Calculated properties

Formula, Symmetry, Case, Theory, Result
orthorhombic C₄N₆, "Cmce, orthorhombic", -, r²SCAN+rVV10, formation enthalpy 0.68 eV/atom
RuSb4, C2/m, -, r²SCAN, calculated E_g 0.00 eV
hexagonal Zr₅Ge₃, "P6₃/mcm, hexagonal", -, r²SCAN, "300 K resistivity of 8-nm-wide square nanowires from r2SCAN, corrected for spin-orbit interaction where applicable 34.7 uOhm cm; electron transport relaxation time τ_tr at room temperature (Drude model, r2SCAN, incl. any SOC correction) 14.8 fs; ρ_ph(77 K) from Ziman's formula (r2SCAN, with any SOC correction) 6.24 uOhm cm; plasma frequency (r2SCAN, with any SOC correction) 2.79 eV; (1/ρ)(dρ/dT) of the phonon-limited resistivity at room temperature in r2SCAN with any SOC correction 0.365 % per K; ρ_max/ρ_min over directions (r2SCAN, SOC-corrected where applicable) 2.28"
Mn3Pt12Ga, P4/mmm, -, r²SCAN, compression modulus 230 GPa
CsNaGa2H8, R-3, -, Boltzmann equation in r²SCAN, "average frequency-normalised phonon linewidth at room temperature (Boltzmann transport, r2SCAN) 30.00 %"
(101̄1)-oriented hexagonal Mg₆GaGe₂ surface, "P6̄2m, hexagonal", -, r²SCAN+rVV10, surface energy per unit area 0.93 J m-2
rhombohedral Sr₄ZrO₆, "R3̄c, rhombohedral", "temperature: 300, mass of: Zr, mass: 178.5", "Boltzmann equation in the hybrid HSE06, with Zr's mass set to 178.5", "orientationally averaged κ_ph at room temperature from the BTE with HSE06 force constants and an artificial mass for one element 2.48 W/m-K; lattice thermal conductivity along the most conductive direction at room temperature from the Boltzmann transport equation (HSE06, atomic mass of one element changed) 3.23 W/m-K; lattice thermal conductivity along the least conductive direction at room temperature (BTE, HSE06, atomic mass of one element changed) 2.11 W/m-K; phonon thermal conductivity anisotropy (highest/lowest direction) at room temperature from the Boltzmann equation in HSE06, with mass substitution on one element 1.53; average isotopically pure lattice thermal conductivity at room temperature (BTE, HSE06, atomic mass of one element changed) 2.49 W/m-K; HSE06-BTE average phonon linewidth normalized by frequency at room temperature with mass substitution on one element 3.40 %"
hexagonal Nb₃C, "P6₃22, hexagonal", -, r²SCAN, r.m.s. velocity on the Fermi surface 3.40 10⁵ m/s
rhombohedral Ba₃(AsO₄)₂, "R3̄m, rhombohedral", -, "AMSET without the carriers' screening of phonons (r²SCAN's bands fitted to HSE06's, with spin-orbit coupling)", "AMSET-calculated electron mobility μ_e at 900 K 4 cm²/(V s); maximum n-type power factor at 900 K (AMSET) 1.3 μW/(cm K²); S (AMSET, n_e = 10¹⁹ cm⁻³, T = 900 K) -321 μV K⁻¹; maximum n-type thermoelectric figure of merit at 900 K for an assumed κ_L 0.11; electron mobility μ_e at 900 K along the second-highest-mobility axis (AMSET) 4 cm²/(V s); Fröhlich scattering rate for electrons in the pristine material at 900 K 930.1 per ps"
L12 Ni₃Ge, -, -, "r²SCAN, harmonic", "lowest optical phonon frequency ω_opt(Γ) in r2SCAN (< 0 if imaginary) 170 cm^-1; highest zone-centre mode frequency from r²SCAN, neglecting LO–TO splitting 297 cm^-1; minimum r2SCAN phonon frequency at cell-doubling zone-boundary points (negative if imaginary) 92 cm^-1; max. imag. phonon freq. (r2SCAN, listed as negative, 0 if none) 0 cm^-1; maximum phonon frequency (r2SCAN) 311 cm^-1; mean vibrational frequency from the r²SCAN functional 194 cm^-1"
cubic SnS₂, "Pa3̄, cubic", -, r²SCAN+rVV10, mean atomic volume 20.9 Å³ per atom
monoclinic RbLiMoO₄, "Cc, monoclinic", -, r²SCAN+rVV10, magnetic moment per atom 0.00 μB/atom